HfGeTe3 (R-3) / a learned potential, which relaxed it where DFT didn't / volume, as a learned potential alone relaxes it: 29.94 Å³ per atom / formation energy, as a learned potential alone relaxes it: -0.498 eV per atom / energy above rivals, as a learned potential alone relaxes it: 145 meV per atom
TlYBeBr₇ (P3̄, No. 147) / r²SCAN+rVV10 / volume: 30.2 Å³/atom
Lu₂Tl₃ (Fdd2, No. 43) / r2SCAN meta-GGA / volume: 25.7 Å³/atom
NaNiWCl₆ (P222₁, No. 17) / r²SCAN+U+rVV10 / density: 3.70 g/cm³ / energy above competing phases: 79 meV/atom